PBEsol predicts that monoclinic K2HgSiSSe3 in Cm (remark: doubtful) has a relative permittivity ε_r (electronic contribution, averaged over directions) of 5.899 and a long-wavelength index of refraction (isotropic average) of 2.429.
PBEsol predicts that tetragonal SrTiPt2Ga in I-4m2 (-1% biaxial strain in the (001) plane) has a lowest zone-center optical phonon frequency (negative if imaginary) of 95.51 1/cm.
GAM predicts that TiAgZnGa in P4mm has a calculated energy band gap of 0.00 eV.
HSE06 predicts that SrCaO2 in R-3m (-4.5% biaxial strain in the (11-20) plane) has a calculated energy band gap of 4.73 eV.